Computed values

According to r2SCAN+rVV10, tetragonal CdGa2SnP4 (space group P-42m) has a G-modulus of 41 GPa and a Young's modulus of elasticity of 105 GPa.